At the DFT-PBEsol level, the Li-Ir compound Li₂Ir [P6/mmm, No. 191] shows a bulk modulus K of 89 GPa.

According to DFT-r2SCAN, the (211) surface plane of lithium barium tungsten oxide Li₂BaW₂O₈ [C2/c, No. 15] has a surface energy γ of 0.43 J m⁻².

According to phonons at Γ and the response to a field (r2SCAN), MgGa₂SiAs₄ [I-42m, No. 121] has a low-frequency dielectric constant used as input to AMSET of 12.5 and an effective polar optical phonon energy ħω_po of 36 meV.

According to PBEsol+U, for one domain at 0 K, rhombohedral BiFeO3 [R3c] has an abs(d_33) of 15.8 pC/N.

According to r2SCAN+rVV10, ZrTeSe2 [P21/m] has a ΔH_f of -1.07 eV atom⁻¹.

According to DFT-HSE06, the titanium tin sulfide TiSn₄S₆ [Cc, No. 9] has a calculated band-gap energy of 2.12 eV.

At the DFT-r2SCAN level, Zn₂SeS [R3m, No. 160] shows a cell volume per atom of 21.1 A^3/atom.

According to DFT-r2SCAN, the Ba-Pd compound Ba₂Pd [Fd-3m, No. 227] has a calculated band-gap energy of 0.00 eV.